[r2SCAN+rVV10] m-ZrO2 (110) slab in vacuum (P21/c, 4 cation layers), zero adsorbate coverage (remark: not checked against measurements): spacing between cation layers 1 and 2 (counted from the surface, mean of both faces) = 1.188 Å, spacing between cation layers 2 and 3 (counted from the surface, mean of both faces) = 2.435 Å
[r2SCAN+rVV10] a free-standing (001) film of 6 cation layers cut from non-polar orthorhombic (Pbcn) HfO2, indexed on a 4.9 × 5.7 × 5.2 Å cell, with 2 H2O taken up on each face per 28 Å² cell (remark: not checked against measurements): spacing between cation layers 1 and 2 (counted from the surface, mean of both faces) = 2.609 Å, spacing between cation layers 2 and 3 (counted from the surface, mean of both faces) = 2.599 Å, spacing between cation layers 3 and 4 (counted from the surface, mean of both faces) = 2.603 Å
[r2SCAN+rVV10] free-standing Hf0.5Zr0.5O2 slab (parent phase: polar orthorhombic Pca21, orientation: (001), cation layers: 6), polar along c, alternating Hf/Zr cation planes, 26 Å² surface cell with 1 HCl added per face, faces named after the polarization direction as cut (remark: not checked against measurements; the film left that phase as it relaxed, and what it became depends on the search): spacing between cation layers 1 and 2 (counted from the polarization's positive face) = 2.308 Å, spacing between cation layers 2 and 3 (counted from the polarization's positive face) = 2.834 Å, spacing between cation layers 3 and 4 (counted from the polarization's positive face) = 2.300 Å, spacing between cation layers 4 and 5 (counted from the polarization's positive face) = 2.833 Å, spacing between cation layers 5 and 6 (counted from the polarization's positive face) = 2.309 Å